| compound | symmetry | system | method | result | observed |
|---|---|---|---|---|---|
| NiC₂N₂S₂ | P1̄ | - | rVV10+SOC | magnetic moment 0.00 μB/atom | - |
| Ti6AgGe | P-6m2 | - | r²SCAN | volume 16.4 Å³/atom | - |
| PbSbO2I | Cmcm | - | rSCAN | formation energy -1.34 eV/atom | - |
| As2S2Se | R-3m | on the lattice of Sb2S2Se | HSE06+D3 | lowest optical phonon at the zone centre (negative if imaginary) -168.5 cm⁻¹ | - |
| HfSe3 | P21/m | -1.5% biaxial strain in the (001) plane | HISS | calculated band gap 1.00 eV | unstrained HfSe3 (ZrSe3 type, P21/m): optical gap = 1.02 eV (diffuse reflectance spectroscopy) |
| MgCdZn3S5 | R3m | - | MACE-MPA-0+D3(BJ) (machine-learned potential) | shear modulus (Hill average) 21.58 GPa; Young's modulus (Hill average) 58.63 GPa; elastic constant C11 106.2 GPa; elastic constant C12 52.03 GPa; elastic constant C13 45.19 GPa; elastic constant C33 124.8 GPa | - |
| RuNiAl₂ | Fm3̄m | - | optB88-vdW | density of states within about 0.2 eV of the Fermi level 0.422 states/eV per atom; mean Fermi velocity 4.371 10⁵ m/s | - |
| Y₃TiN₄ | Cmmm | - | GGA-PBEsol | formation energy -1.76 eV/atom | - |
| Si₅C | Imm2 | P = 3 GPa | r²SCAN | density of states within about 0.2 eV of the Fermi level 0.050 states/eV per atom | - |
| scheelite-type CaMoO4 | I41/a | +1% biaxial strain in the (001) plane | r²SCAN | static dielectric constant 11.1 | unstrained CaMoO4 (I41/a): static permittivity = 10.79 |
| TiNiSi₂ | P4/nmm | - | r²SCAN | volume 13.2 Å³/atom | - |
| CaCuGeSi₂ | I4mm | - | GGA-PBEsol | bulk modulus 85 GPa | - |